First-principles data

| Crystal | Space group | Case | Method | Remark | Top optical phonon [cm-1] |
|---|---|---|---|---|---|
| TaVO5 | I4mm | same cell size and shape as TaNbO5 | PET-MAD-S 1.6 (machine-learned potential) | without LO-TO splitting | 881 |
| YScInN3 | P3m1 | under biaxial strain of -1.5% in the (0001) plane | GGA-PBE | without LO-TO splitting | 590 |
| SnBr2 | P4_2/mnm | - | r²SCAN | without LO-TO splitting | 146 |
| WMoS3Se | Cm | under +2.25% shear between [001] and [010] | PBE+D3(BJ) | without LO-TO splitting | 438 |